Computed values

Crystal	System	Method	Remark	Result
O–Cu pair (neutral atoms, isolated)	lowest electronic state found, the interaction energy over the bare nuclei's repulsion	scalar-relativistic r²SCAN	not checked against measurements	screening function (1.5 Å apart) -0.00121
Si–Ge pair (neutral atoms, isolated)	lowest electronic state found, the interaction energy over the bare nuclei's repulsion	scalar-relativistic r²SCAN	not checked against measurements	screening function (0.5 Å apart) 0.0689; screening function (0.6 Å apart) 0.0474; screening function (0.7 Å apart) 0.0314; screening function (0.8 Å apart) 0.0211; screening function (0.9 Å apart) 0.0146; screening function (1 Å apart) 0.0103
an isolated pair of neutral Kr and Sr atoms	lowest electronic state found, the interaction energy over the bare nuclei's repulsion	scalar-relativistic r²SCAN	not checked against measurements	screening function (2.2 Å apart) 0.000400; screening function (2.4 Å apart) 0.000228; screening function (2.6 Å apart) 0.000134; screening function (2.8 Å apart) 8.33e-05; screening function (3 Å apart) 5.52e-05; screening function (3.25 Å apart) 3.59e-05
an isolated pair of neutral Sn and Pb atoms	lowest electronic state found, the interaction energy over the bare nuclei's repulsion	scalar-relativistic r²SCAN	not checked against measurements	screening function (0.9 Å apart) 0.00855; screening function (1 Å apart) 0.00604; screening function (1.1 Å apart) 0.00424
single gas-phase pair of neutral P atoms	lowest electronic state found, the interaction energy over the bare nuclei's repulsion	scalar-relativistic r²SCAN	not checked against measurements	screening function (1.5 Å apart) 0.000224; screening function (1.6 Å apart) -0.00118; screening function (1.8 Å apart) -0.00262
P–Ca pair (neutral atoms, isolated)	lowest electronic state found, the interaction energy over the bare nuclei's repulsion	scalar-relativistic r²SCAN	not checked against measurements	screening function (1 Å apart) 0.0186; screening function (1.1 Å apart) 0.0130; screening function (1.2 Å apart) 0.00910; screening function (1.3 Å apart) 0.00643; screening function (1.4 Å apart) 0.00460; screening function (1.5 Å apart) 0.00328
an isolated pair of neutral Ti and I atoms	lowest electronic state found, the interaction energy over the bare nuclei's repulsion	scalar-relativistic r²SCAN	not checked against measurements; r2SCAN's free Ti atom has a configuration that isn't the lowest in CCSD(T)	screening function (1.6 Å apart) 0.00152; screening function (1.8 Å apart) 0.000578; screening function (2 Å apart) 2.28e-05; screening function (2.2 Å apart) -0.000298; screening function (2.4 Å apart) -0.000470
Sr–Hf pair (neutral atoms, isolated)	lowest electronic state found, the interaction energy over the bare nuclei's repulsion	scalar-relativistic r²SCAN	not checked against measurements	screening function (0.8 Å apart) 0.0115; screening function (0.9 Å apart) 0.00803; screening function (1 Å apart) 0.00566
Ne–Tc pair (neutral atoms, isolated)	lowest electronic state found, the interaction energy over the bare nuclei's repulsion	scalar-relativistic r²SCAN	not checked against measurements	screening function (0.5 Å apart) 0.0700; screening function (0.6 Å apart) 0.0459; screening function (0.7 Å apart) 0.0304
an isolated pair of neutral Mo and Hf atoms	lowest electronic state found, the interaction energy over the bare nuclei's repulsion	scalar-relativistic r²SCAN	not checked against measurements; lacks spin-orbit coupling, which matters here	screening function (1.1 Å apart) 0.00316; screening function (1.2 Å apart) 0.00206; screening function (1.3 Å apart) 0.00132; screening function (1.4 Å apart) 0.000817; screening function (1.5 Å apart) 0.000478; screening function (1.6 Å apart) 0.000257
an isolated pair of neutral Be and Xe atoms	lowest electronic state found, the interaction energy over the bare nuclei's repulsion	scalar-relativistic r²SCAN	not checked against measurements	screening function (2.6 Å apart) 0.000507; screening function (2.8 Å apart) 0.000336; screening function (3 Å apart) 0.000217; screening function (3.25 Å apart) 0.000118; screening function (3.5 Å apart) 5.82e-05; screening function (3.75 Å apart) 2.35e-05
Ca–Br pair (neutral atoms, isolated)	lowest electronic state found, the interaction energy over the bare nuclei's repulsion	scalar-relativistic r²SCAN	not checked against measurements	screening function (2 Å apart) -0.000253; screening function (2.2 Å apart) -0.000715